Simulation summary

r²SCAN+rVV10 with HSE06 band edges gives MoTe₂ monolayer supported on HfTe₂ (remark: this method failed a lab check: a barrier's change between two contacts, against spectra) an electron barrier of 1.072 eV and a hole barrier of 0.304 eV.

DFT-r2SCAN predicts that the Rh–AlSb(110) interface has an interface energy of -1.02 J/m².

r²SCAN+rVV10 predicts that PtS₂ monolayer supported on MoSi₂(110) has a unrelaxed work of separation of 1.249 J/m², a spacing of 2.405 Å, a work function of the contact of 4.168 eV and a change of vacuum level on adding the sheet of 1.070 eV.

r²SCAN with HSE06 band edges predicts that Ti₃Tc on ZrO₂ (remark: a learned potential made the glass; doubtful) has a hole barrier of 4.075 eV.